Simulation summary

## Dy3WO9B [P6_3]
DFT (r2SCAN) results
specific heat at constant volume at 298 K: 0.305 J/g·K

## Ge2V2O7 [C2/c], 600 K
r²SCAN+U results
median mean free path of heat-carrying phonons: 24 nm
median heat-carrier speed: 3.0 km/s
median lifetime of the phonons responsible for heat conduction: 8.4 ps

## half-Heusler SnCoV [F-43m]
DFT (r2SCAN) results
maximum phonon frequency: 330 cm⁻¹
highest LO phonon frequency at Γ: 330 cm⁻¹
average phonon frequency ⟨ω⟩: 208 cm⁻¹
first-moment Debye temperature: 398 K
widest phononic band gap: 27 cm⁻¹
zero-point vibrational energy: 38.6 meV atom⁻¹

## Ba6Te5S [C2/m]
r²SCAN+rVV10 results
√⟨u²⟩ per Cartesian component for Ba at 298 K: 0.115 Å
√⟨u²⟩ per Cartesian component for Te at 298 K: 0.114 Å
√⟨u²⟩ per Cartesian component for S at 298 K: 0.121 Å